DFT results

Within r²SCAN, the (11-20) surface of SrHfB2C2 (P-3m1) (7.4 Å film) is found to have a computed band gap Eg of 0.00 eV.